- Cl at the asymmetric 52.2° grain boundary (3 -4 0)/(2 -11 10) (Σ75) in fcc Cu, lowest arrangement found, 4.17 solute atoms per nm²: r2SCAN (remark: not checked against measurements; the solute changed the boundary's structure) segregation energy from its most stable site in bulk Cu (negative if bound) (mean per solute atom) -2.01 eV